Calculated properties

SmPdZn [P-62m]; optPBE-vdW; calculated E_gap: 0.00 eV
Ir2Rh [I4/mmm], (100) face, 5.4 Å thick film; PBEsol; electronic density of states near the Fermi level (within about 0.2 eV): 1.915 states/eV per atom
Ga3AlN2P2 [R3m], (11-20) face, 5.3 Å thick film; HSE06 (remark: doubtful: it includes the strain energy of another functional's geometry); surface energy γ: 0.75 J/m2
MoPtPdNi [P4mm], neutral vacancy on the Mo sublattice (V_Mo), supercell size: 32 atoms, reference: pure elements; PBEsol; formation enthalpy: 2.52 eV
InGa4AlSb6 [Pm], neutral In-on-Ga antisite (In_Ga) (site 1 of 4), supercell size: 24 atoms, reference: pure elements; SevenNet-0 (machine-learned potential); formation enthalpy: 0.10 eV
Fe3Co2Pt4 [C2/m], (100) surface, 7.9 Å film; EAM (force field); surface energy γ: 2.65 J/m2
Rb3O4F [I4/mmm]; HSEsol; electronic density of states near the Fermi level (within about 0.2 eV): 1.099 states/eV per atom
TlAsS2 [P-1], nanosheet, layer number N = 1; GLLB-SC; calculated min. direct gap: 2.590 eV [expt.: bulk TlAsS2 (lorandite, P21/c): band gap = 1.8 eV]
spinel Mg2VO4, Au atom occupying a Mg lattice site (Au_Mg), 1-in-8 replacement; rVV10; electronic density of states near the Fermi level (within about 0.4 eV): 0.331 states/eV per atom; electron spin polarization in an energy window around EF: 93.83 %; cell spin magnetic moment: 3.001 μ_B; highest spin moment of any atom: 0.728 μ_B
AuSn [Pnma], (100) surface, 8.7 Å film; PBEsol; surface energy γ: 0.79 J/m2
UO3 [P212121], P substituting for O (site 1 of 3), 1 in 24; PBEsol; a-axis length: 5.228 angstrom; unit cell dimension b: 5.474 angstrom; length of lattice vector c: 7.548 angstrom; average distance from the dopant site to its nearest neighbor: 1.626 angstrom; change in average atomic volume: 2.375 %
Ba2TaRuO6 [Cmmm], Cl atom occupying an O lattice site (Cl_O) (next to 2 Ru), 1-in-18 replacement; r2SCAN; a-axis length: 8.172 angstrom; unit cell dimension b: 8.175 angstrom; length of lattice vector c: 4.156 angstrom; avg. dopant–NN distance (2 neighbors): 2.299 angstrom; change in average atomic volume: 3.606 %
Co13Pd [Cm]; r2SCAN; electronic density of states near the Fermi level (within about 0.4 eV): 0.832 states/eV per atom; electron spin polarization in an energy window around EF: -68.73 %; highest spin moment of any atom: 1.969 μ_B
YRuSi [P4/nmm], neutral Ru interstitial, 24-atom cell, from the pure elements; r2SCAN; formation enthalpy: 1.35 eV
palladium(II) selenite [C2/m], nanosheet, layer number N = 1; optB88-vdW; valence band maximum below the vacuum level: 4.81 eV
Li2Ba2SbBi [P-6m2], As substituting for Bi, 1 in 4; r2SCAN; ΔE_sub: -0.32 eV
InMnTiS3 [Cmcm], neutral In-on-Ti antisite (In_Ti), 36-atom supercell; PBEsol+DMFT (remark: not the ground state); maximum long-time d-shell magnetic moment in the paramagnetic phase: 3.303 μ_B; largest instantaneous d-shell magnetic moment: 3.516 μ_B
ordered CdS0.75Te0.25 [P-4m2], Sb atom occupying a S lattice site (Sb_S) (site 2 of 2), 1-in-12 replacement; MS-PBEl (remark: doubtful); cell spin magnetic moment: 0.334 μ_B; highest spin moment of any atom: 0.090 μ_B
Ti3VWC5 [R3m], P atom occupying a C lattice site (P_C) (site 4 of 5), 1-in-20 replacement; PBEsol; electronic density of states near the Fermi level (within about 0.4 eV): 0.308 states/eV per atom
Sn2SSe3 [P3m1], Al substituting for Sn (site 1 of 4), 1 in 12; HSE06+D3(BJ) (remark: doubtful: it includes the strain energy of another functional's geometry); ΔE_sub: -0.16 eV
ReCr2O6 [P42/mnm], (100) face, 9.0 Å thick film; HSE06 (remark: doubtful: the cells may be in different spin or electronic states, so their differences needn't come from the stated change); EA: 5.96 eV
HfZr3SeTe7 [Pm], As atom occupying a Te lattice site (As_Te) (site 5 of 7), 1-in-14 replacement; HSE06+D3(BJ); electronic density of states near the Fermi level (within about 0.4 eV): 0.168 states/eV per atom
SrBi2HfSO5 [P1]; MACE-MPA-0 (machine-learned potential); ΔEf: -2.19 eV per atom
BaSi2 [P4332], Ge substituting for Si, 1 in 32; r2SCAN+D3(BJ); ΔE_sub: -0.19 eV
W2Ir9Ni [P4/mmm], neutral W vacancy, 48-atom cell; r2SCAN; mean radial displacement of the defect's first coordination shell (positive outward): -0.007 angstrom; largest host-atom relaxation distance: 0.063 angstrom
TaPtCuZn [F-43m], Mn atom occupying a Pt lattice site (Mn_Pt), 1-in-8 replacement; r2SCAN+rVV10; electronic density of states near the Fermi level (within about 0.4 eV): 0.475 states/eV per atom
Mn2Co2Ni2Au2N [Fmmm]; OFR2; electronic density of states near the Fermi level (within about 0.4 eV): 0.684 states/eV per atom; electron spin polarization in an energy window around EF: -24.68 %; highest spin moment of any atom: 3.329 μ_B
La9AlSn2 [P4/mmm], neutral Al-on-Sn antisite (Al_Sn), 24-atom supercell; r2SCAN+SOC; electronic density of states near the Fermi level (within about 0.4 eV): 1.143 states/eV per atom
Mg4IrRhGe2 [P-6m2]; r2SCAN; ΔEf: -0.52 eV per atom
Ti5V3C2N2 [Cm], (010) face, 10.2 Å thick film; r2SCAN (remark: doubtful: differences from other cells or methods may come from unequal k-meshes, smearings or other settings); highest spin moment of any atom: 1.666 μ_B
Sb3AsS6, nanosheet; HSE06 (remark: doubtful: it relaxed to a cell whose proportions differ from the given one's by over 8%); calculated largest spacing between adjacent energy levels near the Fermi level: 1.696 eV; calculated energy gap between occupied and unoccupied states: 1.696 eV
ThTlTe2Br [P21/m], (010) face, 8.9 Å thick film; PBEsol; calculated min. direct gap: 1.559 eV